Simulation summary

crystal & space group & theory & result & experiment \\
\hline
tricopper arsenide (Cu₃As) & Pmmn & r2SCAN & crystallographic density D_x 8.60 g cm⁻³; E_hull (compound itself excluded from the hull) 61 meV atom⁻¹; cohesive energy 3.58 eV per atom; electronic DOS g(E_F) 0.19 per eV per atom & Cu3As (domeykite, I-43d): density 7.93 g/cm³ (calculated from X-ray cell) \\
DyMg2Ru & Pnma & r2SCAN & crystallographic density D_x 6.18 g cm⁻³; E_hull (compound itself excluded from the hull) 30 meV atom⁻¹; electronic DOS g(E_F) 0.54 per eV per atom & - \\
HgZn₂SeS₂ & Cmc2₁ & r²SCAN+rVV10 & crystallographic density D_x 5.92 g cm⁻³; E_hull (compound itself excluded from the hull) 47 meV atom⁻¹; cohesive energy 2.83 eV per atom & - \\
BaMg₄Si₃ & P4/mmm & r2SCAN & crystallographic density D_x 2.90 g cm⁻³; E_hull (compound itself excluded from the hull) -11 meV atom⁻¹; cohesive energy 3.20 eV per atom; electronic DOS g(E_F) 0.11 per eV per atom & - \\